DFT results

Calculations on the (2 1 1) surface of WN2 (Fd-3m) with r²SCAN+rVV10 (remark: may be polar) yield a surface energy γ of 1.47 J m-2.
With r²SCAN+rVV10, we obtain for the (11-23) surface of Ag3AlSb2S6 (R-3) a surface energy γ of 0.45 J m-2.
With DFT-r2SCAN, we obtain for the (01-15) surface of Al3Ti8N7 (R-3m) a surface energy γ of 2.15 J m-2.
Calculations on the (1 0 0) surface of PbTi8Ge15O48 (P1) with DFT-r2SCAN yield a surface energy γ of 0.60 J m-2.